Calculated properties

BaRu2P2 (I4/mmm), r2SCAN structure; r2SCAN + Boltzmann transport with a constant mean free path (remark: not checked against measurements); three-axis average of the transverse orbital MR at a field-mean free path product of 100 T nm: 0.39 %; three-axis average of the transverse orbital MR at a field-mean free path product of 1000 T nm: 23 %; relative resistivity change from orbital motion in a longitudinal magnetic field, averaged over three axes at Bℓ = 100 T nm: 0.12 %; relative resistivity change from orbital motion in a longitudinal magnetic field, averaged over three axes at Bℓ = 1000 T nm: 4.7 %
aqueous cleavage of the Si-Cl bond of Si(OSiH3)(OH)2-Cl (a cluster model of SiO2 with leftover Cl) by water (helped by HF), 3 further explicit waters, etchant at 1 mol/L, associative path; ωB97M-V/SMD//B3LYP-D4 (remark: this method missed its lab check; the change with temperature is unreliable); ΔG‡ at 80 °C (maximum rise in G from the reactants or any prior minimum): 56.1 kJ/mol; base-10 logarithm of the per-bond Eyring rate in s⁻¹ at 80 °C and an etchant concentration of 1 mol L⁻¹: 4.6
hydroxylated monoclinic HfO2(-111), with 2.3 terminal OH and 2.3 bridging OH per nm², Cl atom (in ClF, which has no bond to the surface; bonded to F) of reacted ClF3 (split into ClF2 (on Hf) and F (on Hf)), coverage 0.76 per nm²; r2SCAN on r2SCAN+rVV10 geometries (remark: other products may be lower); ground-state Bader charge of Cl: 0.37 e
Ru(CH2CHCHCH2)(ads) → Ru(CH2CHCHCH)(ads) + H(ads) on the Ru(10-11) surface; harmonic transition-state theory on rev-vdW-DF2 (remark: this method missed its lab check on barriers); log10 of the forward rate coefficient in s⁻¹ at 200 °C: 11.0; log10 of the forward rate coefficient in s⁻¹ at 300 °C: 11.3; log10 of the forward rate coefficient in s⁻¹ at 400 °C: 11.5; 300 °C reverse rate constant per site at unit coverages, log10(k/s⁻¹): 7.3
perovskite SrHfO3 with 1 Hf for Sr and 1 Sr vacancy in 8 formula units, lowest arrangement found, stress-free, space group Pmm2, pseudocubic axes a ≤ b ≤ c; GGA-PBEsol (remark: the same calculation in r2SCAN+rVV10 missed its lab check); frequency of the soft mode polarized along a: 46 cm⁻¹; polar soft-mode frequency ωSM along b: 73 cm⁻¹; frequency of the soft mode polarized along c: 163 cm⁻¹; fraction of the a-axis ionic permittivity due to the soft mode: 0.40; proportion of the ionic dielectric response along b arising from the soft phonon: 0.15; soft-mode fraction of the ionic dielectric tensor component ε_ion,cc: 0.10
dehydrated amorphous SiO2 surface exposing strained silicon atoms and bearing 1.4 free OH groups per square nanometer, surface Si atom (bonded to 3 O, and to Cl of the adsorbate; 1.5 Å below the adsorbate-free surface's top heavy atom) beside reacted BCl3 (split into BCl2 (on O) and Cl (on Si)), coverage 0.69 per nm²; r2SCAN on r2SCAN+rVV10 geometries (remark: one small patch, and a learned potential made the glass; the surface is metastable, as it has a lower form; other products may be lower); ground-state Bader charge of Si: 3.17 e; Bader atomic charge q(Si) in the core-hole final state, hole charge counted: 3.25 e
surface reaction NbCl5* + Si* → NbCl4* + SiCl* on the Si-terminated NbSi2(10-12) surface; harmonic transition-state theory on rev-vdW-DF2 (remark: this method missed its lab check on barriers; the saddle has no imaginary mode on a rigid slab); log10 of the forward rate constant in s⁻¹ at 200 °C, per site at unit coverages: 0.7; log10 of the forward rate constant in s⁻¹ at 300 °C, per site at unit coverages: 2.7; log10 of the forward rate constant in s⁻¹ at 400 °C, per site at unit coverages: 4.1; 300 °C reverse rate constant per site at unit coverages, log10(k/s⁻¹): -3.1
the gas-phase dissociation Mo(O)MeCl → MoOCl + CH3; ωB97M-V//ωB97X-D3(BJ) (remark: not checked against measurements); bond strength (BDE, 0 K): 2.81 eV
Si0.5Ge0.5(100)-(2×1), one Cl on each dimer atom, with 4.9 Cl nm⁻² subsequently substituted by F, 1.23 nm² cell; r2SCAN+rVV10 (remark: a rebuilt layer, which a real surface needn't reach; from a provisional projection; one random arrangement of the alloy); initial mean ICOHP of the Si–Ge back bonds that survive modification, for surface Si that ends up lifted and bonded to 3 added F: -4.80 eV; ICOHP_avg of retained Si–Ge back bonds following the modification step (lifted surface Si coordinated by 3 introduced F): -6.15 eV
gaseous Bi(SiH3)2, name: bis(silyl)bismuth; B2GP-PLYP-D3(BJ)//ωB97X-D3(BJ) (remark: not checked against measurements); first vertical ionization energy: 7.67 eV; ionization energy (adiabatic): 7.44 eV; vertical electron affinity (VEA): 1.71 eV; AEA: 1.85 eV; vertical electron detachment energy of the anion: 2.00 eV
N on O's site with added F near the interface of amorphous SiO2 on amorphous InGaZnO4 (model 2), 3.5 Å into the amorphous InGaZnO4 from interface 1; r²SCAN (remark: one site in one model; includes a wider rearrangement of the stack; an unsure charge correction; not checked against measurements); E_bind of F (isolated-atom reference, positive = stable against loss of the atom), EF at the amorphous InGaZnO4 VBM: 8.21 eV; fluorine binding energy (positive when bound, relative to the free atom) for a midgap Fermi level in amorphous InGaZnO4: 5.35 eV
surface step CH3CH2C(O)CHCHCHCH* + O* → CH3CH2C(O)CCHCHCH* + OH* on the (0001) face of cobalt; rev-vdW-DF2 (remark: this method missed its lab check); activation energy relative to the separately adsorbed reactants: 1.43 eV